r²SCAN run on Ge (P43212) (remark: doubtful: it includes the strain energy of another functional's geometry) finished: E − E_lonsdaleite = 149.5 meV/atom
r²SCAN run on Si-III (remark: doubtful: it includes the strain energy of another functional's geometry) finished: E − E_lonsdaleite = 168.1 meV/atom